When a (100)-oriented AsCdCs surface (P4/nmm, no. 129) (6.9 Å thin film) is calculated with r²SCAN+rVV10, the IP is 3.14 eV.